{"formula": "rock salt GaN with Mg on 25% of the cation sites and Hf on 25% of the cation sites", "case": "stress-free, one quasi-random Ga24Mg12Hf12N48 cell", "xc": "GGA-PBEsol", "remark": "not checked against measurements", "unit-cell parameter a [angstrom]": 4.352}